Simulation summary

Crystal & Method & Remark & Band offset VBM(film) − VBM(substrate) [eV] & Band offset CBM(film) − CBM(substrate) [eV] & experiment \\
\hline
Pbam PbZrO3(001) on I4/mcm KN3(001) & r2SCAN+rVV10 with HSE06 band edges & - & 1.31 & -0.679 & - \\
monoclinic Nb$_{2}$O$_{5}$(001)/orthorhombic ScAlN$_{2}$(010) [wurtzite (10-10)] & r2SCAN+rVV10 with HSE06 band edges & - & -1.20 & -1.30 & - \\
C2/m Ga2O3(100) on C2/m Al2O3(100) & r2SCAN+rVV10 with HSE06 band edges & - & -0.555 & -3.03 & the interface of Al2O3 with Ga2O3: conduction band offset 2.23 eV (Al2O3's edge is the higher, single crystal, Al2O3 by ALD, XPS Kraut method); the interface of Ga2O3 with Al2O3: valence band offset 0.48 eV (in size, film on (-201) Ga2O3, XPS) \\
tetragonal PbClF(001)/cubic GaAs(100) & r2SCAN+rVV10 with HSE06 band edges & - & -3.52 & -0.539 & - \\
TiO$_{2}$(100) (P4$_{2}$/mnm)/antiferroelectric PbZrO$_{3}$(011) & r2SCAN+rVV10 with HSE06 band edges & - & -0.863 & -1.02 & - \\
cubic PbSe(110)/polar orthorhombic ZrO$_{2}$(110) & r2SCAN+rVV10 with HSE06 band edges & - & 3.00 & -2.19 & - \\
cubic GaP(110)/trigonal Ho$_{2}$O$_{2}$Se(01-11) & r2SCAN+rVV10 with HSE06 band edges & 4f levels left out & 0.735 & -0.0156 & - \\
trigonal SrMg$_{2}$Bi$_{2}$(0001)/trigonal BaMg$_{2}$Bi$_{2}$(0001), lattice match 2 & r2SCAN+rVV10 with HSE06 band edges & - & 0.0145 & 0.00883 & - \\
monoclinic Al$_{2}$O$_{3}$(100)/tetragonal ZnCN$_{2}$(100) & r2SCAN+rVV10 with HSE06 band edges & - & -0.999 & 0.719 & - \\
tetragonal SrWO$_{4}$(001)/cubic Ge(100) & r2SCAN+rVV10 with HSE06 band edges & - & -5.32 & -0.0379 & - \\
cubic GaP(111)B/rhombohedral Th$_{3}$N$_{4}$(0001) & r2SCAN+rVV10 with HSE06 band edges & - & 0.145 & 0.123 & - \\
cubic MgAl$_{2}$O$_{4}$(110)/tetragonal BaSrTi$_{2}$O$_{6}$(100) [perovskite (110)] & r2SCAN+rVV10 with HSE06 band edges & - & -0.457 & 3.51 & - \\
hexagonal ZnO(11-20)/t-HfO$_{2}$(100), lattice match 2 & r2SCAN+rVV10 with HSE06 band edges & - & 1.00 & -2.78 & the interface of HfO2 with ZnO: conduction band offset 2.29 eV (HfO2's edge is the higher) \\
tetragonal Rb$_{2}$HgO$_{2}$(001)/cubic Ge(100), lattice match 2 & r2SCAN+rVV10 with HSE06 band edges & - & -0.711 & 2.01 & - \\
InSe(0001) (P6$_{3}$/mmc)/tetragonal AlInAs$_{2}$(100) [zincblende (110)] & r2SCAN+rVV10 with HSE06 band edges & - & -0.408 & -0.685 & - \\
cubic Rb$_{2}$S(110)/cubic SnTe(110) & r2SCAN+rVV10 with HSE06 band edges & - & -1.51 & 1.20 & - \\
cubic CaO(100)/orthorhombic Sr$_{2}$PdO$_{3}$(001) & r2SCAN+rVV10 with HSE06 band edges & - & -0.827 & 2.45 & - \\
R-3m MgAl2Se4(0001) on R-3m YOF(0001) & r2SCAN+rVV10 with HSE06 band edges & - & 1.98 & -2.72 & - \\
cubic ZrO$_{2}$(110)/tetragonal BaTiO$_{3}$(110) & r2SCAN+rVV10 with HSE06 band edges & - & -0.145 & 1.57 & - \\
R-3m CaCN2(01-12) on R3m InGaZnO4(11-20) & r2SCAN+rVV10 with HSE06 band edges & - & 1.15 & 3.02 & - \\
cubic KCl(100)/cubic BaTe(100) & r2SCAN+rVV10 with HSE06 band edges & - & -3.12 & 1.43 & - \\
cubic NaBr(100)/rhombohedral Cs$_{2}$O(10-14), lattice match 2 & r2SCAN+rVV10 with HSE06 band edges & - & -1.73 & 1.34 & - \\
cubic GaN(110)/cubic ScAuSn(110) & r2SCAN+rVV10 with HSE06 band edges & - & -2.75 & 0.0964 & - \\
cubic CaS(100)/tetragonal AlGaAs$_{2}$(001) [zincblende (100)] & r2SCAN+rVV10 with HSE06 band edges & - & -1.71 & -0.0609 & - \\